First-principles data

formula	space group	system	functional	result
double perovskite Ba2ScTaO6	Fm-3m	P4/mmm order with 100% unlike pairs	DFT (PBEsol)	relative energy vs. Pmm2 ordering -57.99 meV/atom
CaMg₄Y	F-43m, no. 216	-	DFT (PBE)	electronic density of states near the Fermi level (within about 0.2 eV) 0.696 states/eV per atom